Mn$_4$Pt$_2$CuAg (C222), biaxially strained by +3% in the (001) plane by PBEsol+DMFT => max. long-lived d moment (PM state) 3.795 Bohr magnetons, largest equal-time local magnetic moment of any d shell 3.908 Bohr magnetons
FeCo4In5 (P4/mmm), +0.8% uniaxial strain along [110] by PBEsol+DMFT => max. long-lived d moment (PM state) 1.763 Bohr magnetons, largest equal-time local magnetic moment of any d shell 2.260 Bohr magnetons, quasiparticle mass renormalization 2.689
Fe2Si (P-3m1), +1% biaxial strain in the (0001) plane by PBEsol+DMFT => max. long-lived d moment (PM state) 2.313 Bohr magnetons, largest equal-time local magnetic moment of any d shell 2.581 Bohr magnetons
BiNiO$_3$ (R3c), ε_[0001] = +1%, uniaxial by PBEsol+DMFT => max. long-lived d moment (PM state) 0.618 Bohr magnetons, largest equal-time local magnetic moment of any d shell 1.381 Bohr magnetons, quasiparticle mass renormalization 2.631
Ti4O5 (I4/m) by PBEsol+DMFT => max. long-lived d moment (PM state) 0.167 Bohr magnetons, largest equal-time local magnetic moment of any d shell 1.433 Bohr magnetons, quasiparticle mass renormalization 1.362
Co$_2$NiCu (P2$_1$/m), ε_[100] = -1.5%, uniaxial by PBEsol+DMFT => max. long-lived d moment (PM state) 0.953 Bohr magnetons, largest equal-time local magnetic moment of any d shell 1.624 Bohr magnetons, quasiparticle mass renormalization 2.365
Sc$_4$CoAu$_2$Ga (R-3m) by PBEsol+DMFT => max. long-lived d moment (PM state) 0.288 Bohr magnetons, largest equal-time local magnetic moment of any d shell 1.472 Bohr magnetons, quasiparticle mass renormalization 1.119
Hf$_2$TaTiO$_8$ (C222) by PBEsol+DMFT => max. long-lived d moment (PM state) 0.937 Bohr magnetons, largest equal-time local magnetic moment of any d shell 1.326 Bohr magnetons
orthorhombic SrMoO$_3$, sheared by +4.5% between the [100] and [001] axes by PBEsol+DMFT => max. long-lived d moment (PM state) 0.544 Bohr magnetons, largest equal-time local magnetic moment of any d shell 1.775 Bohr magnetons, quasiparticle mass renormalization 1.550
Ni$_6$CoAl (P4/mmm) by PBEsol+DMFT => max. long-lived d moment (PM state) 1.184 Bohr magnetons, largest equal-time local magnetic moment of any d shell 1.708 Bohr magnetons, quasiparticle mass renormalization 2.317
Rb$_2$NaFeH$_6$ (P-3m1) by PBEsol+DMFT => max. long-lived d moment (PM state) 1.137 Bohr magnetons, largest equal-time local magnetic moment of any d shell 1.626 Bohr magnetons
Ni2GeS4 (Fd-3m) by PBEsol+DMFT => max. long-lived d moment (PM state) 0.445 Bohr magnetons, largest equal-time local magnetic moment of any d shell 1.125 Bohr magnetons, quasiparticle mass renormalization 1.786
Cu$_2$GaTiS$_4$ (I-4), in the unit cell of Cu$_2$GaAlS$_4$ by PBEsol+DMFT => max. long-lived d moment (PM state) 0.908 Bohr magnetons, largest equal-time local magnetic moment of any d shell 1.587 Bohr magnetons, quasiparticle mass renormalization 2.302
TiFe$_2$Ga (P4/mmm) by PBEsol+DMFT => max. long-lived d moment (PM state) 0.463 Bohr magnetons, largest equal-time local magnetic moment of any d shell 1.742 Bohr magnetons, quasiparticle mass renormalization 1.634
PtRu (R-3m) by PBEsol+DMFT => max. long-lived d moment (PM state) 0.241 Bohr magnetons, largest equal-time local magnetic moment of any d shell 1.619 Bohr magnetons, quasiparticle mass renormalization 1.179
SrCaFeGeO$_6$ (I-4m2) by PBEsol+DMFT => max. long-lived d moment (PM state) 3.726 Bohr magnetons, largest equal-time local magnetic moment of any d shell 3.889 Bohr magnetons
Cu$_2$FeGaSe$_4$ (I-42m) by PBEsol+DMFT => max. long-lived d moment (PM state) 3.084 Bohr magnetons, largest equal-time local magnetic moment of any d shell 3.198 Bohr magnetons
Cs3RhH6 (Fm-3m) by PBEsol+DMFT => max. long-lived d moment (PM state) 0.000 Bohr magnetons, largest equal-time local magnetic moment of any d shell 1.034 Bohr magnetons
MgLaCo$_2$Sb$_2$ (P-3m1) by PBEsol+DMFT => max. long-lived d moment (PM state) 0.240 Bohr magnetons, largest equal-time local magnetic moment of any d shell 1.357 Bohr magnetons, quasiparticle mass renormalization 1.377
TiNbF6 (Fm-3m) by PBEsol+DMFT => max. long-lived d moment (PM state) 1.862 Bohr magnetons, largest equal-time local magnetic moment of any d shell 2.011 Bohr magnetons
HfNiSi3 (P2/m), -0.8% biaxial strain in the (100) plane by PBEsol+DMFT => max. long-lived d moment (PM state) 0.021 Bohr magnetons, largest equal-time local magnetic moment of any d shell 0.944 Bohr magnetons, quasiparticle mass renormalization 1.018
Pd$_3$NiZn$_2$ (P4/mmm) by PBEsol+DMFT => max. long-lived d moment (PM state) 0.706 Bohr magnetons, largest equal-time local magnetic moment of any d shell 1.013 Bohr magnetons, quasiparticle mass renormalization 3.830
anti-CdI2-type Ti2O (P-3m1), -3% uniaxial strain along [1-100], other dimensions held by PBEsol+DMFT => max. long-lived d moment (PM state) 0.040 Bohr magnetons, largest equal-time local magnetic moment of any d shell 1.574 Bohr magnetons, quasiparticle mass renormalization 1.212
SmNi3B2 (P6/mmm, hexagonal) by PBEsol+DMFT => max. long-lived d moment (PM state) 0.076 Bohr magnetons, largest equal-time local magnetic moment of any d shell 1.053 Bohr magnetons, quasiparticle mass renormalization 1.164